Q: What does DFT-PBEsol give for Zn4TaNbN6 (space group Cm)?
A: The longitudinal speed of sound in a polycrystal is 5.755 km/s, the transverse speed of sound in a polycrystal is 2.811 km/s and the elastic Debye temperature is 406.0 K.

Q: What does DFT-PBEsol give for SrRhNi (space group Imma, #74)?
A: The longitudinal speed of sound in a polycrystal is 4.594 km/s, the transverse speed of sound in a polycrystal is 2.393 km/s and the elastic Debye temperature is 308.5 K.

Q: What does DFT-PBEsol give for NbOsBi (space group F-43m, #216)?
A: The longitudinal speed of sound in a polycrystal is 4.395 km/s, the transverse speed of sound in a polycrystal is 2.064 km/s and the elastic Debye temperature is 252.1 K.

Task: estimate the DFT-PBEsol result for Mg3TaNb2Pt6 (space group Cmmm).
Answer: longitudinal speed of sound in a polycrystal 4.671 km/s, transverse speed of sound in a polycrystal 2.649 km/s and elastic Debye temperature 350.6 K

Q: What does DFT-PBEsol give for SrAl₂GaGe (space group Imm2, #44)?
A: The longitudinal speed of sound in a polycrystal is 4.623 km/s, the transverse speed of sound in a polycrystal is 2.495 km/s and the elastic Debye temperature is 298.4 K.

Q: What does DFT-PBEsol give for Mg₃Rh₂Ni (space group Cmmm, #65)?
A: The longitudinal speed of sound in a polycrystal is 5.505 km/s, the transverse speed of sound in a polycrystal is 3.036 km/s and the elastic Debye temperature is 414.8 K.

Q: What does DFT-PBEsol give for Sc₂NbPt₆Ni₃ (space group C2/m, #12)?
A: The longitudinal speed of sound in a polycrystal is 5.036 km/s, the transverse speed of sound in a polycrystal is 2.739 km/s and the elastic Debye temperature is 374.1 K.

Task: estimate the PET-OMat-S (machine-learned potential) result for BaSrPdAg (space group F-43m, #216).
Answer: longitudinal speed of sound in a polycrystal 2.881 km/s, transverse speed of sound in a polycrystal 1.504 km/s and elastic Debye temperature 160.4 K